Computed values

We ran r2SCAN+rVV10 on the (11-20) surface of Sc4Cu2ZnAl (R-3m) (4.6 Å film) and found that its work function is 3.74 eV.
When a film, in (010) orientation, of SrYAuSe3 (≈8-Å-thick layer with the outermost Se substituted by Te, indices in the ordered crystal's lattice basis) is calculated with HSE, the electron affinity is 3.77 eV.